{"compound": "Ge6O", "space_group": "No. 162", "method": "LDA", "remark": "doubtful: it includes the strain energy of another functional's geometry", "enthalpy of formation [eV/atom]": 0.05}